* Cu3Ti3O8 [R-3m, rhombohedral]: DFT (r2SCAN) (remark: the magnetic order is undecided) maximum on-site magnetic moment 0.25 Bohr magnetons, μ_0M_s 0.07 T, absolute spin polarisation at the Fermi level 100 %, energy of the lowest non-ferromagnetic order relative to the ferromagnetic state 1 meV per magnetic atom